Calculated properties

pristine W(110), reaction HfCp2Cl2 → Hf(C5H5)2Cl* + Cl* (HfCp2Cl2 = dichlorobis(cyclopentadienyl)hafnium) at a full inhibitor layer of aniline (bound by aniline → C6H6N* + ½ H2; 2.0 per nm²), less one molecule per cell,, 1.48 nm² cell, gas at 10 Pa by transition-state theory on r2SCAN+rVV10 (remark: not checked against measurements; the product can fall back, so it assumes a further step that takes 1 s; with estimated vibrations) => log10 of the site-normalized net reaction rate in s⁻¹ at 150 °C, with competing channels neglected 3.4, log10 of the site-normalized net reaction rate in s⁻¹ at 250 °C, with competing channels neglected 2.8, log10 of the site-normalized net reaction rate in s⁻¹ at 350 °C, with competing channels neglected 1.8
NH2 adsorbed on fluorinated bixbyite Y2O3(111), with 3.1 bridging F per nm², coverage 0.52 per nm², intact by rev-vdW-DF2//r2SCAN+rVV10 (remark: not checked against measurements) => adsorption energy (negative if bound) -0.94 eV